DFT results

SiH$_{4}$ (silane) (I$\bar{4}$3m, No. 217) / HSE06+D3 / calculated min. direct gap 8.345 eV / stiffness matrix element C11 3.20 GPa / stiffness matrix element C12 3.34 GPa / stiffness matrix element C44 3.71 GPa
Hg$_{2}$Zn$_{3}$MgS$_{6}$ (P1, No. 1) / hybrid DFT (HSE06) / calculated min. direct gap 2.362 eV / Hill-averaged shear modulus G$_{H}$ 25.32 GPa / Young's modulus (Voigt–Reuss–Hill average) 67.38 GPa / ν$_{VRH}$ 0.331 / polycrystalline longitudinal sound velocity 4.444 km/s / transverse wave speed c$_{T}$ in a polycrystalline solid 2.235 km/s
NiAs-type barium oxide / GLLB-SC / calculated min. direct gap 5.356 eV; vs measured: BaO (NaCl type, Fm-3m): smallest direct gap = 3.98 eV (single crystal, 2 K, direct gap at X point)
Ga$_{4}$CdSb$_{4}$Se (R3m, No. 160), (0001) in-plane biaxial strain of +0.8% / GW (G0W0@r2SCAN) / calculated min. direct gap 0.926 eV
bismuthinite (Bi2S3) (Pnma) / PBEsol+D3(BJ) / calculated min. direct gap 1.318 eV; vs measured: Bi2S3 (Pnma): smallest direct gap = 1.7 eV (electrodeposited film)
rhombohedral AlBiO$_{3}$ (R3c, No. 161), (11$\bar{2}$0) in-plane biaxial strain of +0.5% / MS-PBEl / calculated min. direct gap 3.231 eV
AlInSe$_{3}$ (Cmc2$_{1}$, No. 36), (010) plane strained biaxially by +3%, remaining dimensions unchanged / DD-RSH-CAM / calculated min. direct gap 2.245 eV
wollastonite-type calcium metagermanate, (001) in-plane biaxial strain of +1.6% / hybrid DFT (HSE06) / calculated min. direct gap 5.369 eV
ZrK$_{3}$NaSe$_{2}$S$_{2}$ (Cmm2, No. 35) / DFT-LDA / calculated min. direct gap 2.542 eV
InScSe$_{3}$ (R3m, No. 160) / HSE06+D3(BJ) / calculated min. direct gap 1.846 eV
La$_{2}$C$_{2}$N$_{4}$O (C2/c, No. 15) / r2SCAN0 / calculated min. direct gap 5.869 eV
AuRbCs$_{4}$O$_{2}$S (P4/mmm, No. 123) / rSCAN / calculated min. direct gap 1.519 eV
C$_{6}$H$_{14}$N$_{2}$Te$_{10}$ (P$\bar{1}$, No. 2), ε_[100] = -1.6%, uniaxial / HISS+SOC / calculated min. direct gap 1.644 eV
CsPbF3 (R3c) / HSE06@PBE / calculated min. direct gap 4.633 eV
Ag$_{3}$P$_{11}$ (Cm, No. 8), (001) in-plane biaxial strain of -1.5% / PBE0 / calculated min. direct gap 2.586 eV
SnTi$_{2}$BaO$_{6}$ (P4/mmm, No. 123) / DFT-LDA / calculated min. direct gap 1.547 eV
GaBN$_{2}$ (R3m, No. 160) / DFT (PBEsol) / calculated min. direct gap 3.311 eV
Ag$_{6}$SrF$_{8}$ (R$\bar{3}$, No. 148) / hybrid DFT (HSE06) / calculated min. direct gap 2.548 eV
SbNO (I212121) / DFT (PBEsol) / calculated min. direct gap 1.392 eV
Rb$_{2}$TeBr$_{2}$Cl$_{2}$I$_{2}$ (C2/m, No. 12), uniaxial [010] strain of -4.5%, laterally clamped / GW (G0W0@PBEsol) / calculated min. direct gap 3.429 eV
W$_{2}$SrSe$_{6}$ (C2/m, No. 12) / HSEsol / calculated min. direct gap 0.939 eV / median energy of optical transitions 2.938 eV
TlAsP$_{2}$Te$_{6}$ (P2$_{1}$, No. 4) / DFT (r2SCAN) / calculated min. direct gap 0.672 eV
PtTiHfS$_{6}$ (Cm, No. 8), cell parameters taken from HfZrPtS$_{6}$ / rVV10 / calculated min. direct gap 0.682 eV
AgC$_{5}$N$_{6}$H$_{3}$ (P2$_{1}$/c, No. 14), ε_[001] = -1.2%, uniaxial / DD-r2SCANH / calculated min. direct gap 4.277 eV